DFT results

## underdense amorphous InGaZnO4 of density 5.53 g/cm³, O atom (bonded to 2 In and 1 Ga; to 3 In and 1 Ga without the defect; 3.33 Å from the defect) at an O vacancy holding one H (charge -1; as H on metal; the missing O was bonded to 3 In and 1 Ga; nearest metals Ga at 1.9 Å, In at 2.6 Å, In at 2.7 Å, In at 3.1 Å and Ga at 3.2 Å)
HSE06 on r2SCAN geometries results
remark: such values missed their lab check; a learned potential made the glass; metals trap two of the electrons, and in HSE06 such forms are almost never as stable as charge +1; includes a lasting rearrangement of the glass
¹⁷O NMR quadrupolar coupling parameter C_Q: 5.49 MHz

## amorphous InGaZnO_x (In/Ga/Zn molar ratio 10/1/1), O atom (bonded to 2 In and 1 Zn; 3.83 Å from the defect) at an O vacancy (charge +2; the missing O was bonded to 3 In; nearest metals In at 1.9 Å, In at 2.2 Å, In at 2.6 Å, In at 3.5 Å and In at 3.7 Å)
r²SCAN results
remark: such values missed their lab check; a learned potential made the glass; the structure isn't a minimum in HSE06; includes a lasting rearrangement of the glass
¹⁷O NMR quadrupolar coupling parameter C_Q: 5.18 MHz
electric-field-gradient (EFG) asymmetry η: 0.48